Computed values

We ran rev-vdW-DF2//r2SCAN+rVV10 on the reaction Hf(acac)* + 3 F* → Hf vacancy + HfF3(acac)(g) at a top Hf atom (originally bonded to 6 F; already out on the surface, 6.3 Å from its lattice site) on fluorinated monoclinic HfO2(-111), with 18.3 F per nm² (in a rebuilt form of the surface, 1.31 nm² cell) (remark: not checked against measurements; the surface has many rebuilt forms, and lower ones may exist; the surface is metastable, as it has a lower form) and found that its energy to desorb the etch product is 2.59 eV.

We ran HSE06 at r2SCAN's lattice on the Al-N pair (Al_Si–N_Si) in Si (silicon) (charge -1, Cs symmetry, local vibrational mode: the highest of 2) and found that its harmonic wavenumber for a supercell of 64 lattice sites with single-k-point sampling is 740 cm⁻¹.